| Formula | Space group | System | Functional | Result |
|---|---|---|---|---|
| tetragonal Bi8O8Te3S | P4/mmm, tetragonal | [110]–[001] shear strain: +1.5% | hybrid DFT (HSE06) | computed smallest direct gap 1.304 eV |
| orthorhombic Ta3Co4Ge2Si2 | Immm, orthorhombic | constrained to the Zr3Co4Ge2Si2 lattice | DFT (r2SCAN) | elastic Debye temperature 408.3 K |